Compound & Symmetry & Method & Average volume per atom [A^3/atom] \\
\hline
Cr₂IrSe₅ & P2₁/m & r2SCAN+rVV10 & 19.8 \\
Ti₃Nb₂Mn₆Sn & P3̄m1 & r²SCAN & 15.4 \\
LaAl₃Te₆ & Cc & r2SCAN+rVV10 & 36.1 \\
BaAl8V4O17 & P63/mmc & r2SCAN+U & 10.7 \\
Ba₄CoFeN₄ & P4/mmm & r²SCAN & 28.2 \\
Cr₂SnBi₄ & P3̄m1 & r2SCAN+rVV10 & 28.6 \\
NiBBi & C2/m & r2SCAN+rVV10 & 16.8 \\
HfTi4Cu8Al3 & Pm-3m & PBEsol & 13.8 \\